First-principles data

| formula | case | theory | remark | Cl 2p3/2 BE shift (reference: Cl attached to B in BCl3 vapor) [eV] |
|---|---|---|---|---|
| clean surface of InGaZnO4 in the amorphous phase | Cl atom (in BCl2; bonded to B) of reacted BCl3 (split into BCl2 (on O and Zn) and Cl (on Ga)), coverage 0.86 per nm² | HSE06 ΔSCF on r2SCAN+rVV10 geometries | not checked against measurements; one small patch, and a learned potential made the glass; other products may be lower | -0.93 |